Simulation summary

rev-vdW-DF2 run on cyclo[C(CH)CHCHCHCH] adsorbed on Ir(100) finished: shortest C–Ir bond length between adsorbate and surface = 2.08 angstrom, max. C-C bond length (adsorbate) = 1.51 angstrom